Calculated properties

| formula | system | theory | remark | quadrupole coupling C_Q of ¹⁷O [MHz] |
|---|---|---|---|---|
| InGaZnO$_{4}$ in a low-density amorphous state at 5.24 g/cm³ | O atom (bonded to 2 In and 1 Zn at 1.96 to 2.12 Å), quenched, defect-free, sample ID 1 | LAK on r2SCAN geometries | such values missed their lab check; a learned potential made the glass | 4.46 |